Computed values

## γ-indium(II) selenide
PBEsol+D3(BJ) results
calculated gap between filled and empty levels: 0.197 eV